Relaxed structures from a DFT study of these cases:
- an N dangling bond (backed by two Si and one Ga) with Se in place of the N near the interface of Si3N4 on the polar faces of Al0.25Ga0.75N
- an N dangling bond (backed by two Si and one Ga) near the interface of Si3N4 on the polar faces of Al0.25Ga0.75N

They can include metastable forms and reference structures, such as a clean host or a free molecule. Learned potentials proposed many of the starting structures, and made any amorphous part.

A periodic cell (Al20Ga55H20N145SeSi50, charge +2), relaxed in r2SCAN:
291
Lattice="11.4786 0 0 -0.4415 11.4701 0 -0.3003 -0.2072 23.7841" pbc="T T T"
H 7.269 10.312 0.017
N 10.196 1.201 0.474
N 0.037 6.632 0.542
N 9.17 4.406 0.68
N 6.988 1.981 0.78
N 3.831 2.718 0.835
N 0.745 3.523 0.842
N 6.087 5.027 0.764
N 2.126 8.898 0.824
N 10.562 9.681 0.807
N 4.301 11.083 0.779
N 8.3 7.369 0.914
N 5.242 8.042 0.896
N 1.637 0.422 0.957
N 3.094 5.803 0.962
N 7.466 10.422 1.001
Ga 8.739 2.5 1.245
Ga 10.133 7.86 1.327
Al 9.248 10.965 1.308
Ga 6.538 0.275 1.422
Ga 3.371 0.898 1.441
Al 0.393 1.687 1.356
Ga 5.688 3.191 1.398
Ga 10.944 4.873 1.402
Ga 7.834 5.572 1.444
Al 4.775 6.273 1.445
Ga 1.778 7.059 1.373
Al 0.837 10.177 1.401
Ga 2.57 4.082 1.461
Ga 6.985 8.631 1.536
Ga 3.902 9.329 1.486
N 8.792 2.511 3.245
N 9.231 10.933 3.223
N 0.362 1.751 3.265
N 10.966 4.841 3.307
N 10.106 7.838 3.282
N 0.866 10.074 3.308
N 6.53 0.204 3.366
N 3.493 0.954 3.378
N 5.664 3.317 3.351
N 2.579 4.056 3.4
N 7.825 5.541 3.361
N 4.823 6.323 3.36
N 1.741 7.107 3.359
N 6.949 8.608 3.442
N 3.9 9.317 3.408
Ga 1.688 0.442 3.913
Ga 10.099 1.236 3.933
Ga 7 2.011 3.925
Ga 9.203 4.283 3.945
Al 3.046 5.826 3.927
Ga 10.55 9.645 3.917
Ga 3.908 2.751 3.986
Ga 0.806 3.516 3.961
Al 6.09 5.052 3.969
Ga -0.03 6.603 3.981
Ga 8.334 7.336 3.962
Al 5.217 8.075 4.002
Al 2.144 8.853 3.984
Ga 7.458 10.429 3.957
Ga 4.347 11.138 4.024
N 3.005 5.837 5.846
N 1.705 0.456 5.879
N 10.104 1.223 5.886
N 6.992 1.955 5.892
N 3.902 2.746 5.927
N 0.784 3.539 5.913
N 9.259 4.294 5.892
N 6.111 5.036 5.854
N -0.019 6.547 5.929
N 8.341 7.347 5.895
N 5.193 8.12 5.88
N 2.174 8.842 5.883
N 10.547 9.643 5.869
N 7.427 10.448 5.911
N 4.372 11.123 5.974
Al 6.55 0.211 6.509
Ga 0.398 1.732 6.537
Ga 8.764 2.497 6.495
Ga 5.677 3.254 6.529
Ga 2.577 4.046 6.518
Al 10.988 4.793 6.512
Ga 7.88 5.548 6.488
Ga 4.78 6.313 6.511
Al 1.728 7.088 6.483
Ga 10.12 7.856 6.501
Ga 6.981 8.627 6.475
Al 3.901 9.358 6.512
Ga 0.849 10.139 6.521
Ga 9.219 10.908 6.518
Ga 3.462 0.958 6.554
N 6.538 0.215 8.414
N 8.761 2.499 8.438
N 10.999 4.775 8.412
N 7.837 5.54 8.427
N 1.737 7.088 8.376
N 10.116 7.878 8.439
N 6.95 8.6 8.418
N 3.936 9.322 8.406
N 3.436 0.997 8.526
N 0.441 1.694 8.511
N 5.642 3.275 8.494
N 2.623 4 8.483
N 4.835 6.304 8.472
N 0.879 10.187 8.492
N 9.226 10.903 8.48
Ga 10.107 1.249 9.048
Ga 9.207 4.301 9.027
Al 6.118 5.025 9.041
Ga -0.027 6.585 9.012
Ga 8.324 7.347 8.992
Al 5.231 8.078 9.015
Ga 7.415 10.386 9.007
Ga 4.321 11.126 9.049
Al 1.733 0.445 9.15
Ga 6.993 1.988 9.084
Al 3.91 2.752 9.093
Ga 0.853 3.511 9.118
Ga 3.031 5.808 9.081
Ga 2.17 8.847 9.097
Ga 10.599 9.649 9.097
N 6.141 4.997 10.941
N -0.004 6.623 10.94
N 8.353 7.371 10.907
N 5.218 8.077 10.907
N 10.1 1.3 11.001
N 3.916 2.76 11.011
N 9.202 4.292 10.961
N 2.975 5.834 11.038
N 7.421 10.382 10.964
N 4.281 11.042 11.006
N 1.713 0.45 11.105
N 7.054 1.964 11.068
N 0.831 3.491 11.127
N 2.194 8.797 11.075
N 10.62 9.694 11.092
Ga 9.198 10.954 11.421
Ga 10.975 4.856 11.518
Ga 4.794 6.267 11.544
Ga 6.989 8.581 11.545
Ga 6.498 0.148 11.579
Al 0.37 1.709 11.639
Al 8.8 2.553 11.593
Ga 5.693 3.231 11.62
Ga 7.873 5.614 11.57
Ga 10.11 7.878 11.569
Al 3.939 9.255 11.597
Ga 3.512 0.964 11.664
Al 1.677 7.063 11.667
Ga 2.608 4.057 11.767
Ga 0.956 10.103 11.837
H 0.253 1.539 13.227
H 3.914 1.198 13.329
N 6.057 -0.022 13.411
N 8.929 2.959 13.411
N 6.958 8.278 13.44
N 10.793 5.213 13.455
N 8.076 5.793 13.496
N 4.999 6.106 13.453
N 1.393 7.157 13.547
N 9.987 7.824 13.475
N 4.045 8.69 13.559
N 5.565 3.155 13.718
N 2.948 4.277 13.669
N 1.548 9.84 13.833
Se 8.951 11.104 13.843
H -0.019 4.546 13.874
Si 9.152 4.59 13.931
H 4.256 9.626 13.947
H 6.537 3.38 13.954
Si 8.384 7.443 14.004
Si 5.477 7.62 14.044
Si -0.218 6.854 14.116
Si 4.564 4.654 14.215
H 0.416 2.663 14.31
Si 2.374 8.352 14.317
Si 5.456 1.332 14.364
Si 6.839 11.172 14.55
Si 8.772 1.854 14.698
N 0.53 3.402 15.019
N 7.197 1.381 15.141
Si 2.147 3.92 15.135
Si 0.894 10.616 15.14
N 1.492 0.828 15.406
N 9.182 4.324 15.603
N 10.691 10.669 15.627
N 3.342 2.751 15.71
N 8.458 7.895 15.715
N 4.606 0.451 15.774
N 5.675 7.637 15.761
N 6.483 10.156 15.827
N 10.065 1.877 15.874
N 4.7 4.832 15.949
N -0.39 6.819 15.873
N 2.793 8.051 16.014
Si 10.612 3.494 16.061
Si -0.126 0.836 16.209
Si 3.005 1.182 16.157
H 8.963 5.096 16.221
N 1.939 5.273 16.253
Si 7.01 8.583 16.314
Si 4.527 3.349 16.849
Si 9.797 7.614 16.76
Si 4.359 7.922 16.756
N 1.309 10.061 16.784
Si 5.213 10.865 16.819
H 6.388 2.04 16.915
Si 0.488 5.781 17.018
Si 3.434 5.401 17.063
Si -0.333 10.22 17.239
N 4.216 9.562 17.416
N 11.068 4.245 17.491
Si 2.496 9.151 17.488
N 5.667 2.344 17.577
H 6.807 6.054 17.698
N 2.574 1.37 17.8
N 10.314 8.927 17.828
N -0.127 0.342 17.926
N 9.392 6.458 17.949
N 6.829 0.119 18.042
N 4.041 6.706 17.962
N 7.076 8.765 18.024
N 3.479 4.009 18.056
H 1.97 0.655 18.182
N 0.603 6.759 18.458
H 8.723 2.159 18.573
Si 7.923 6.006 18.656
Si 7.356 10.362 18.749
Si 2.658 2.746 18.812
Si 10.055 3.899 18.931
Si 5.899 1.278 19.023
N 9.638 2.221 19.012
N 8.352 4.441 19.2
Si 10.56 6.528 19.236
N 2.089 8.849 19.212
Si 10.345 0.697 19.324
N 8.963 10.682 19.374
Si 10.093 9.306 19.529
Si 6.493 8.128 19.59
Si 4.267 6.282 19.69
N 4.965 -0.064 19.817
N 1.289 3.035 19.84
Si 1.597 7.27 19.82
N 10.93 4.995 19.948
N 3.811 2.304 19.977
N 5.418 4.909 20.017
N 2.558 5.861 20.143
N 7.492 6.865 20.115
N 4.883 7.925 20.137
N 6.394 2.489 20.221
N 9.888 7.776 20.192
N 6.628 9.757 20.186
Si 7.106 4.057 20.299
N 2.131 0.324 20.368
Si 1.126 4.662 20.488
N -0.042 9.893 20.481
Si 1.705 10.069 20.456
Si 4.887 3.379 20.615
Si 3.763 0.745 20.658
Si 4.771 9.736 20.672
Si 1.116 1.596 20.924
N 10.979 0.933 21.024
H -0.4 10.706 21.001
Si 8.683 7.375 21.344
N 0.694 7.372 21.427
H 0.16 8.241 21.393
N 3.126 9.882 21.542
Si 7.251 10.103 21.784
N 8.355 0.293 22.02
N 7.342 4.324 22.035
N 0.773 4.833 22.197
N 9.54 6.029 22.223
N 8.199 8.755 22.184
N 4.066 0.948 22.333
N 4.498 3.655 22.268
N 5.52 10.153 22.269
H 7.551 0.836 22.36
Si 9.795 1.261 22.393
N 1.66 2.295 22.407
N 10.103 3.041 22.38
H 5.465 6.145 22.392
Si -0.172 6.243 22.514
Si 8.951 4.405 22.694
Si 5.76 4.756 22.798
Si 4.043 10.834 22.819
Si 3.419 2.418 22.902
Si 0.361 3.352 22.905
H 1.904 8.665 23.586
H 10.203 9.448 23.567
H 7.939 7.318 23.688
H 4.974 7.895 23.659

A periodic cell (Al20Ga55H20N145SeSi50, charge +3, net moment 1 μB), relaxed in r2SCAN:
291
Lattice="11.4786 0 0 -0.4415 11.4701 0 -0.3003 -0.2072 23.7841" pbc="T T T"
H 7.282 10.323 0.014
N 10.185 1.204 0.466
N 0.025 6.637 0.538
N 9.163 4.408 0.675
N 6.98 1.983 0.769
N 3.819 2.72 0.833
N 0.733 3.525 0.838
N 6.079 5.027 0.76
N 2.126 8.904 0.824
N 10.558 9.684 0.809
N 4.292 11.085 0.778
N 1.631 0.423 0.936
N 8.291 7.372 0.911
N 5.238 8.048 0.89
N 7.462 10.428 1.001
N 3.073 5.801 1.051
Ga 8.73 2.496 1.241
Al 0.388 1.67 1.348
Ga 10.117 7.871 1.327
Al 9.244 10.97 1.307
Ga 6.531 0.281 1.417
Ga 3.355 0.886 1.439
Ga 5.686 3.184 1.398
Ga 10.928 4.873 1.401
Ga 7.837 5.573 1.442
Ga 1.711 7.111 1.391
Al 0.831 10.198 1.403
Ga 2.533 4.005 1.482
Al 4.837 6.291 1.456
Ga 6.989 8.643 1.537
Ga 3.904 9.341 1.492
N 8.794 2.512 3.245
N 9.235 10.935 3.224
N 0.366 1.755 3.265
N 10.966 4.843 3.307
N 10.109 7.839 3.284
N 0.871 10.071 3.313
N 6.534 0.204 3.365
N 3.498 0.955 3.381
N 5.666 3.317 3.353
N 2.584 4.068 3.4
N 7.824 5.545 3.36
N 4.811 6.322 3.351
N 1.754 7.099 3.352
N 6.951 8.609 3.442
N 3.907 9.32 3.413
Ga 1.693 0.444 3.913
Ga 10.102 1.238 3.935
Ga 7.007 2.007 3.929
Ga 9.201 4.281 3.948
Ga 10.553 9.649 3.921
Ga 3.92 2.743 3.993
Ga 0.797 3.514 3.966
Al 6.097 5.045 3.971
Al 3.049 5.825 3.961
Ga -0.037 6.601 3.985
Ga 8.336 7.339 3.97
Al 5.224 8.085 4.011
Al 2.153 8.862 3.989
Ga 7.464 10.433 3.963
Ga 4.356 11.145 4.032
N 1.721 0.456 5.888
N 10.117 1.222 5.889
N 7.007 1.953 5.901
N 3.914 2.744 5.933
N 0.798 3.54 5.914
N 9.27 4.294 5.895
N 6.122 5.039 5.853
N 3.02 5.837 5.857
N -0.005 6.548 5.928
N 8.35 7.35 5.904
N 5.212 8.121 5.888
N 2.192 8.839 5.885
N 10.557 9.644 5.873
N 7.444 10.449 5.917
N 4.393 11.124 5.987
Al 6.575 0.208 6.528
Ga 0.406 1.731 6.538
Ga 8.782 2.495 6.506
Ga 5.694 3.254 6.53
Ga 2.589 4.042 6.524
Al 10.999 4.793 6.515
Ga 7.894 5.549 6.494
Ga 4.8 6.315 6.522
Al 1.741 7.089 6.489
Ga 10.131 7.858 6.505
Ga 7.001 8.638 6.498
Al 3.92 9.36 6.52
Ga 0.859 10.136 6.518
Ga 9.232 10.91 6.531
Ga 3.481 0.953 6.563
N 6.582 0.207 8.442
N 11.018 4.774 8.414
N 7.858 5.539 8.434
N 1.758 7.085 8.375
N 10.136 7.877 8.443
N 3.965 9.326 8.417
N 0.455 1.694 8.513
N 8.789 2.493 8.451
N 5.667 3.275 8.492
N 2.646 3.999 8.482
N 4.86 6.308 8.476
N 6.981 8.621 8.45
N 0.897 10.177 8.488
N 9.254 10.903 8.498
N 3.47 0.984 8.553
Ga 9.227 4.296 9.035
Al 6.139 5.024 9.046
Ga -0.007 6.584 9.009
Ga 8.346 7.345 9.001
Al 5.261 8.079 9.027
Al 1.741 0.438 9.122
Ga 10.127 1.241 9.081
Ga 7.02 1.992 9.096
Al 3.939 2.76 9.083
Ga 0.876 3.51 9.114
Ga 3.056 5.809 9.082
Ga 2.196 8.843 9.089
Ga 10.617 9.645 9.105
Ga 7.466 10.399 9.078
Ga 4.378 11.115 9.066
N 6.156 4.992 10.944
N 0.022 6.617 10.936
N 8.377 7.367 10.914
N 5.253 8.081 10.913
N 10.133 1.288 11.048
N 3.945 2.755 11.008
N 9.226 4.284 10.974
N 3.005 5.834 11.031
N 1.728 0.437 11.077
N 7.084 1.975 11.066
N 0.864 3.489 11.118
N 2.235 8.788 11.059
N 10.664 9.674 11.101
N 7.507 10.407 11.084
N 4.363 11.04 11.068
Ga 3.527 0.948 11.483
Ga 11.007 4.849 11.494
Ga 9.306 10.955 11.543
Al 0.408 1.718 11.649
Al 8.821 2.539 11.621
Ga 5.724 3.227 11.637
Ga 7.885 5.611 11.566
Ga 4.819 6.269 11.553
Ga 10.135 7.861 11.577
Ga 7.02 8.581 11.563
Al 3.971 9.242 11.605
Ga 6.576 0.184 11.676
Al 1.704 7.056 11.659
Ga 2.635 4.064 11.771
Ga 0.994 10.083 11.802
H 0.328 1.553 13.232
H 3.881 1.159 13.356
N 8.931 2.954 13.418
N 10.828 5.197 13.449
N 6.972 8.263 13.439
N 6.291 0.24 13.541
N 8.087 5.778 13.503
N 5.022 6.124 13.455
N 1.4 7.156 13.535
N 10.002 7.788 13.478
N 2.989 4.285 13.64
N 4.055 8.713 13.555
N 5.532 3.128 13.716
Si 9.197 4.598 13.836
N 1.557 9.843 13.763
H 0.023 4.527 13.851
H 6.514 3.235 13.98
Si 8.387 7.424 14.002
Si 5.484 7.635 14.046
H 4.258 9.627 13.99
Si -0.202 6.841 14.108
Se 9.098 10.563 14.13
Si 4.589 4.669 14.201
Si 5.138 1.313 14.275
H 0.475 2.671 14.283
Si 2.377 8.348 14.298
Si 7.417 0.03 14.818
Si 8.731 2.401 15.033
N 0.607 3.426 14.975
Si 0.872 10.609 15.039
Si 2.218 3.945 15.1
N 1.484 0.786 15.399
N 10.553 10.736 15.417
N 7.413 1.562 15.514
N 9.164 4.144 15.548
N 3.363 2.712 15.68
N 8.413 7.862 15.712
N 4.546 0.415 15.761
N 5.637 7.706 15.76
N 6.487 10.241 15.841
N 10.179 1.933 15.871
N 4.707 4.816 15.942
N -0.424 6.774 15.857
N 2.757 8.072 15.994
Si 10.769 3.508 16.064
Si -0.086 0.876 16.188
Si 2.971 1.181 16.188
H 8.732 4.766 16.226
N 1.959 5.292 16.229
Si 6.984 8.635 16.297
N 1.115 9.947 16.648
Si 9.737 7.536 16.741
Si 4.521 3.329 16.841
Si 4.317 7.96 16.762
Si 5.169 10.866 16.831
H 6.363 2.019 16.936
Si 0.517 5.809 17.006
Si 3.45 5.4 17.051
Si -0.494 10.17 17.132
Si 2.397 9.168 17.419
N 4.129 9.599 17.409
N -0.383 4.285 17.486
N 5.628 2.322 17.595
H 6.781 6.027 17.695
N -0.2 0.271 17.836
N 2.492 1.383 17.803
N 10.173 8.908 17.766
N 9.362 6.4 17.943
N 4.031 6.713 17.948
N 3.458 4.001 18.033
N 7.028 8.772 18.014
N 6.779 0.113 18.068
H 1.983 0.637 18.254
N 0.57 6.793 18.436
H 8.761 2.154 18.461
Si 7.888 5.986 18.665
Si 7.311 10.362 18.748
Si 2.632 2.76 18.812
Si 10.05 3.905 18.933
Si 5.866 1.275 19.038
N 9.652 2.218 18.952
N 8.332 4.418 19.202
Si 10.537 6.522 19.221
N 2.035 8.88 19.165
Si 10.317 0.683 19.291
N 8.928 10.681 19.355
Si 10.049 9.302 19.501
Si 6.46 8.125 19.582
Si 4.243 6.291 19.678
N 4.926 -0.062 19.825
N 1.257 3.051 19.832
Si 1.568 7.296 19.797
N 10.916 5.002 19.948
N 3.77 2.31 19.988
N 5.389 4.909 20.016
N 2.526 5.88 20.123
N 7.461 6.861 20.109
N 4.849 7.928 20.131
N 6.358 2.48 20.245
N 9.861 7.772 20.163
N 6.598 9.75 20.186
Si 7.083 4.035 20.301
N 2.093 0.332 20.361
N -0.082 9.9 20.439
Si 1.668 10.079 20.434
Si 1.111 4.678 20.482
Si 4.856 3.381 20.615
Si 3.727 0.746 20.662
Si 4.737 9.739 20.665
Si 1.088 1.611 20.914
N 10.949 0.945 20.99
H -0.444 10.707 20.964
Si 8.661 7.379 21.327
N 0.672 7.39 21.415
H 0.125 8.251 21.375
N 3.086 9.88 21.532
Si 7.222 10.097 21.78
N 8.332 0.289 22.016
N 7.329 4.323 22.034
N 0.772 4.852 22.205
N 9.524 6.037 22.218
N 8.181 8.754 22.178
N 4.035 0.944 22.336
N 4.469 3.665 22.275
N 5.489 10.142 22.268
H 7.53 0.836 22.353
Si 9.774 1.259 22.378
N 1.638 2.306 22.397
N 10.094 3.046 22.373
H 5.447 6.144 22.396
Si -0.192 6.259 22.498
Si 8.94 4.411 22.687
Si 5.753 4.752 22.788
Si 4.014 10.829 22.813
Si 3.395 2.414 22.895
Si 0.344 3.359 22.895
H 1.897 8.684 23.585
H 10.204 9.455 23.569
H 7.933 7.326 23.684
H 4.984 7.919 23.654

A periodic cell (Al20Ga55H20N145SeSi50, charge +4), relaxed in r2SCAN:
291
Lattice="11.4786 0 0 -0.4415 11.4701 0 -0.3003 -0.2072 23.7841" pbc="T T T"
H 7.286 10.303 0.018
N 10.19 1.202 0.463
N 0.03 6.64 0.539
N 9.163 4.41 0.678
N 6.982 1.983 0.806
N 3.82 2.719 0.841
N 0.734 3.53 0.842
N 6.078 5.027 0.765
N 2.127 8.902 0.828
N 10.562 9.685 0.809
N 4.291 11.085 0.784
N 8.297 7.371 0.917
N 5.24 8.046 0.901
N 1.636 0.429 0.982
N 3.088 5.804 0.985
N 7.465 10.422 1.003
Ga 8.743 2.505 1.249
Ga 10.127 7.866 1.335
Al 9.246 10.965 1.313
Ga 6.534 0.264 1.428
Al 0.379 1.699 1.359
Ga 5.676 3.2 1.408
Ga 10.935 4.882 1.406
Ga 7.83 5.575 1.449
Ga 1.766 7.069 1.379
Al 0.833 10.171 1.412
Ga 3.38 0.901 1.46
Ga 2.557 4.076 1.47
Al 4.781 6.281 1.455
Ga 6.985 8.632 1.546
Ga 3.903 9.329 1.499
N 8.798 2.511 3.244
N 9.236 10.935 3.225
N 0.367 1.751 3.267
N 10.97 4.844 3.31
N 10.111 7.841 3.288
N 0.873 10.08 3.316
N 6.537 0.205 3.37
N 3.498 0.953 3.392
N 5.67 3.316 3.358
N 2.585 4.059 3.406
N 7.83 5.544 3.365
N 4.827 6.326 3.366
N 1.748 7.11 3.361
N 3.91 9.321 3.419
N 6.956 8.611 3.45
Ga 1.694 0.445 3.93
Ga 10.103 1.233 3.939
Ga 7.008 2.008 3.935
Ga 9.207 4.285 3.95
Al 3.053 5.83 3.934
Ga 10.553 9.647 3.924
Ga 3.914 2.752 3.995
Ga 0.807 3.519 3.964
Al 6.098 5.054 3.975
Ga -0.027 6.605 3.985
Ga 8.339 7.339 3.973
Al 5.228 8.079 4.015
Al 2.155 8.857 3.991
Ga 7.468 10.428 3.967
Ga 4.359 11.139 4.038
N 3.022 5.837 5.85
N 1.722 0.457 5.896
N 10.118 1.221 5.89
N 7.01 1.952 5.903
N 3.917 2.743 5.938
N 0.798 3.539 5.915
N 9.271 4.293 5.897
N 6.126 5.037 5.859
N -0.005 6.548 5.932
N 8.352 7.35 5.908
N 5.215 8.123 5.895
N 2.193 8.843 5.889
N 10.559 9.644 5.875
N 7.446 10.449 5.921
N 4.395 11.125 5.991
Al 6.577 0.207 6.528
Ga 0.407 1.734 6.539
Ga 8.784 2.496 6.505
Ga 5.697 3.254 6.529
Ga 2.591 4.048 6.515
Al 11.001 4.794 6.513
Ga 7.896 5.548 6.494
Ga 4.798 6.314 6.514
Al 1.744 7.087 6.481
Ga 10.133 7.856 6.503
Ga 7.002 8.637 6.497
Al 3.921 9.359 6.52
Ga 0.862 10.134 6.519
Ga 9.235 10.91 6.532
Ga 3.484 0.954 6.564
N 6.583 0.207 8.443
N 11.019 4.773 8.417
N 7.859 5.539 8.437
N 1.759 7.084 8.373
N 10.136 7.877 8.444
N 3.966 9.326 8.421
N 0.455 1.695 8.515
N 8.79 2.494 8.453
N 5.669 3.274 8.495
N 2.647 4 8.481
N 4.861 6.308 8.477
N 6.982 8.621 8.453
N 0.897 10.177 8.49
N 9.255 10.904 8.501
N 3.471 0.984 8.559
Ga 9.227 4.296 9.031
Al 6.139 5.024 9.04
Ga -0.005 6.584 9.001
Ga 8.347 7.346 8.996
Al 5.261 8.078 9.021
Al 1.738 0.438 9.116
Ga 10.128 1.244 9.077
Ga 7.021 1.991 9.091
Al 3.94 2.762 9.076
Ga 0.878 3.51 9.108
Ga 3.057 5.81 9.074
Ga 2.196 8.842 9.083
Ga 10.618 9.643 9.097
Ga 7.467 10.398 9.071
Ga 4.381 11.113 9.06
N 6.156 4.991 10.945
N 0.021 6.618 10.934
N 8.375 7.367 10.915
N 5.253 8.08 10.914
N 10.134 1.29 11.049
N 3.945 2.756 11.01
N 9.226 4.283 10.976
N 3.006 5.835 11.033
N 1.724 0.437 11.076
N 7.084 1.974 11.065
N 0.867 3.492 11.121
N 2.234 8.788 11.058
N 10.664 9.672 11.1
N 7.506 10.407 11.084
N 4.365 11.039 11.069
Ga 3.525 0.945 11.456
Ga 11.007 4.85 11.484
Ga 4.822 6.269 11.543
Ga 9.307 10.955 11.518
Al 0.408 1.72 11.648
Al 8.82 2.538 11.618
Ga 5.727 3.225 11.625
Ga 7.886 5.611 11.554
Ga 10.133 7.861 11.565
Ga 7.02 8.583 11.555
Al 3.968 9.242 11.595
Ga 6.578 0.183 11.669
Al 1.702 7.057 11.651
Ga 2.637 4.065 11.759
Ga 0.992 10.084 11.79
H 0.329 1.564 13.234
H 3.878 1.157 13.357
N 8.921 2.956 13.418
N 10.821 5.201 13.444
N 6.965 8.267 13.441
N 6.3 0.24 13.542
N 8.081 5.783 13.502
N 5.03 6.121 13.456
N 1.399 7.148 13.535
N 9.993 7.783 13.475
N 3.006 4.297 13.645
N 4.049 8.709 13.554
N 5.537 3.118 13.723
H 0.018 4.531 13.841
Si 9.193 4.599 13.831
N 1.551 9.837 13.762
H 6.524 3.213 13.974
Si 8.378 7.428 14.004
Si 5.476 7.643 14.047
H 4.25 9.625 13.986
Si -0.204 6.837 14.106
Se 9.103 10.564 14.12
Si 4.614 4.66 14.209
Si 5.134 1.302 14.257
H 0.481 2.681 14.274
Si 2.371 8.348 14.291
Si 7.423 0.029 14.819
Si 8.736 2.403 15.034
N 0.61 3.44 14.966
Si 0.866 10.605 15.036
Si 2.215 3.959 15.105
N 1.48 0.783 15.393
N 10.547 10.733 15.417
N 7.434 1.551 15.531
N 9.166 4.149 15.546
N 3.35 2.723 15.679
N 8.409 7.863 15.713
N 4.543 0.424 15.755
N 5.632 7.706 15.761
N 6.482 10.24 15.841
N 10.189 1.94 15.864
N 4.718 4.816 15.949
N -0.424 6.778 15.856
N 2.755 8.068 15.994
Si 10.773 3.514 16.058
Si -0.087 0.876 16.185
Si 2.962 1.184 16.179
H 8.733 4.769 16.224
N 1.967 5.302 16.236
Si 6.98 8.635 16.298
N 1.106 9.942 16.647
Si 9.735 7.536 16.741
Si 4.518 3.329 16.837
Si 4.315 7.959 16.765
Si 5.161 10.871 16.822
H 6.372 2.024 16.943
Si 0.515 5.814 17.008
Si 3.459 5.403 17.058
Si -0.503 10.171 17.129
Si 2.384 9.165 17.42
N 4.115 9.604 17.396
N -0.378 4.287 17.482
N 5.618 2.313 17.591
H 6.779 6.031 17.697
N -0.203 0.271 17.834
N 2.485 1.386 17.794
N 10.164 8.91 17.766
N 9.363 6.404 17.948
N 3.458 4.001 18.033
N 4.034 6.717 17.953
N 7.022 8.772 18.015
N 6.757 0.107 18.069
H 1.968 0.641 18.239
N 0.569 6.799 18.435
H 8.761 2.157 18.457
Si 7.889 5.984 18.663
Si 7.304 10.364 18.748
Si 2.636 2.754 18.813
N 9.652 2.221 18.947
Si 10.049 3.906 18.927
Si 5.843 1.274 19.042
N 8.332 4.419 19.202
Si 10.54 6.52 19.225
N 2.036 8.879 19.165
Si 10.315 0.687 19.29
N 8.921 10.687 19.349
Si 10.039 9.309 19.493
Si 6.46 8.13 19.582
Si 4.241 6.288 19.684
N 4.923 -0.076 19.831
N 1.275 3.048 19.846
Si 1.567 7.294 19.796
N 10.92 4.999 19.939
N 3.799 2.291 19.96
N 5.391 4.907 20.009
N 2.526 5.88 20.122
N 7.47 6.869 20.109
N 4.851 7.926 20.133
N 6.365 2.48 20.234
N 9.85 7.776 20.162
N 6.598 9.752 20.189
Si 7.09 4.036 20.308
N 2.09 0.33 20.359
N -0.089 9.898 20.434
Si 1.664 10.076 20.434
Si 1.113 4.676 20.49
Si 4.858 3.38 20.616
Si 3.724 0.739 20.666
Si 4.734 9.732 20.674
Si 1.083 1.605 20.92
N 10.945 0.941 20.989
H -0.454 10.7 20.967
Si 8.661 7.376 21.345
N 0.651 7.383 21.398
H 0.116 8.251 21.373
N 3.081 9.878 21.534
Si 7.218 10.104 21.785
N 8.326 0.296 22.009
N 7.323 4.322 22.035
N 0.759 4.843 22.197
N 9.523 6.036 22.217
N 8.18 8.761 22.177
N 4.03 0.942 22.338
H 7.518 0.851 22.318
N 4.471 3.654 22.268
N 5.485 10.145 22.268
Si 9.77 1.264 22.383
N 1.631 2.289 22.41
N 10.087 3.044 22.369
H 5.441 6.142 22.388
Si -0.191 6.252 22.515
Si 8.935 4.409 22.694
Si 5.74 4.756 22.801
Si 4.011 10.828 22.824
Si 3.396 2.416 22.91
Si 0.34 3.36 22.905
H 1.907 8.673 23.591
H 10.208 9.451 23.569
H 7.933 7.317 23.692
H 4.975 7.903 23.665
